LiHfPdAl in F-43m; vdW-DF-cx; reciprocal of the direction-averaged inverse hole effective mass: 0.664 m0; modulus of rigidity (Hill average): 71.54 GPa; VRH Young's modulus: 180.1 GPa; elastic stiffness c11: 178.5 GPa; elastic stiffness c12: 97.51 GPa
KTlS in P3m1; rSCAN; reciprocal of the direction-averaged inverse hole effective mass: 1.125 m0
Cu2PbGeCl6 in R-3; EV93 (remark: doubtful); reciprocal of the direction-averaged inverse hole effective mass: 3.197 m0
Sc2InAuO6 in P-1; DFT-r2SCAN (remark: doubtful); reciprocal of the direction-averaged inverse hole effective mass: 3.418 m0
MgHgS₂ in R3̄m; vdW-DF-C09; reciprocal of the direction-averaged inverse hole effective mass: 1.141 m0; elastic stiffness c11: 64.56 GPa; elastic stiffness c12: 32.69 GPa; elastic stiffness c13: 35.80 GPa; elastic stiffness c33: 210.9 GPa
Mg₂Hg₂Zn₃Te₇ in R3m; DFT-r2SCAN; reciprocal of the direction-averaged inverse hole effective mass: 0.221 m0
MgHg₃S₄ in P3m1; EV93; reciprocal of the direction-averaged inverse hole effective mass: 0.267 m0
K₃AgO₂ in Ibam; r2SCAN+D3(BJ) (remark: doubtful); reciprocal of the direction-averaged inverse hole effective mass: 5.008 m0
LaNiSb in F4̄3m; LDA (VWN); reciprocal of the direction-averaged inverse hole effective mass: 0.254 m0
RbAgS in P6₃/mmc; GAM; reciprocal of the direction-averaged inverse hole effective mass: 0.261 m0; modulus of rigidity (Hill average): 15.72 GPa; VRH Young's modulus: 39.46 GPa; elastic stiffness c11: 62.52 GPa; elastic stiffness c12: 24.48 GPa
Ba₃Al₄O₉ in R3̄m; r2SCAN+rVV10 (remark: doubtful); reciprocal of the direction-averaged inverse hole effective mass: 1.998 m0
As₄O₂S₂TeSe in Cm; r2SCAN+D3(BJ); reciprocal of the direction-averaged inverse hole effective mass: 0.509 m0
CuAl₅O₈ in F4̄3m; DFT-PBEsol (remark: doubtful); reciprocal of the direction-averaged inverse hole effective mass: 6.534 m0
RbCs2As in Fm-3m; vdW-DF3-opt1; reciprocal of the direction-averaged inverse hole effective mass: 0.772 m0; modulus of rigidity (Hill average): 4.49 GPa; VRH Young's modulus: 12.17 GPa; elastic stiffness c11: 14.56 GPa; elastic stiffness c12: 14.00 GPa
Ba3Sc2WO9 in P-3m1; DFT-PBEsol; reciprocal of the direction-averaged inverse hole effective mass: 1.162 m0; modulus of rigidity (Hill average): 88.46 GPa; VRH Young's modulus: 220.2 GPa; elastic stiffness c11: 261.7 GPa; elastic stiffness c12: 84.98 GPa
LiBrF₄ in I4̄; TASK; reciprocal of the direction-averaged inverse hole effective mass: 5.707 m0
CsK₂InCl₄ in P2/m; r2SCAN+rVV10 (remark: doubtful); reciprocal of the direction-averaged inverse hole effective mass: 2.557 m0
Ag₂HfI₆ in R3̄; r2SCAN+D3(BJ); reciprocal of the direction-averaged inverse hole effective mass: 0.816 m0
MgGa₂PbN₄ in I4̄2m; DFT-PBEsol; reciprocal of the direction-averaged inverse hole effective mass: 0.220 m0; modulus of rigidity (Hill average): 70.36 GPa; VRH Young's modulus: 181.5 GPa; elastic stiffness c11: 189.7 GPa; elastic stiffness c12: 120.1 GPa
RbNaMg₂P₂ in P4mm; optB88-vdW; reciprocal of the direction-averaged inverse hole effective mass: 0.738 m0
Ba3SrAu2O4Br2 in Cm; DFT-r2SCAN; reciprocal of the direction-averaged inverse hole effective mass: 5.279 m0
SrCaAg₂P₂ in P3̄m1; TM (remark: doubtful: the gap is so narrow that the bands may be inverted); reciprocal of the direction-averaged inverse hole effective mass: 0.085 m0
Cs₂AsBr₅ in I4mm; DFT-r2SCAN; reciprocal of the direction-averaged inverse hole effective mass: 2.054 m0
Au₂BrI in P4₂cm; DFT (LDA); reciprocal of the direction-averaged inverse hole effective mass: 0.546 m0
LiAg₂Ga₃O₆ in C2/m; DFT-r2SCAN; reciprocal of the direction-averaged inverse hole effective mass: 1.436 m0; modulus of rigidity (Hill average): 42.89 GPa; VRH Young's modulus: 117.2 GPa; highest phonon frequency at q = 0 for the cell used in the calculation: 690.1 cm-1; Poisson's ratio from the Hill-averaged bulk and shear moduli: 0.367; aggregate compressional wave velocity V_P: 5.697 km s⁻¹
RbK₂OCl in P4/mbm; DFT-r2SCAN; reciprocal of the direction-averaged inverse hole effective mass: 1.244 m0; median of the energy distribution of optical transitions: 9.212 eV
In₃TaS₄ in I4̄3m; DFT-PBEsol (remark: doubtful); reciprocal of the direction-averaged inverse hole effective mass: 1.796 m0
HgZn₄S₅ in I4̄; DFT-PBEsol; reciprocal of the direction-averaged inverse hole effective mass: 0.310 m0; modulus of rigidity (Hill average): 30.03 GPa; VRH Young's modulus: 79.46 GPa; elastic stiffness c11: 107.1 GPa; elastic stiffness c12: 53.94 GPa
Ag2Al2SSe3 in C2; DFT-PBEsol; reciprocal of the direction-averaged inverse hole effective mass: 0.419 m0; modulus of rigidity (Hill average): 17.44 GPa; VRH Young's modulus: 46.68 GPa; Poisson's ratio from the Hill-averaged bulk and shear moduli: 0.338; aggregate compressional wave velocity V_P: 3.836 km s⁻¹
Al₂SiTe in I4̄2d; DFT-PBEsol; reciprocal of the direction-averaged inverse hole effective mass: 0.243 m0; modulus of rigidity (Hill average): 29.07 GPa; VRH Young's modulus: 74.49 GPa; elastic stiffness c11: 82.52 GPa; elastic stiffness c12: 43.70 GPa
Mg₂Cd₂HgSe₅ in Imm2; DFT-r2SCAN; reciprocal of the direction-averaged inverse hole effective mass: 0.356 m0
Ti₄Ni₄In₂SbP in I4̄; r2SCAN+rVV10; reciprocal of the direction-averaged inverse hole effective mass: 0.916 m0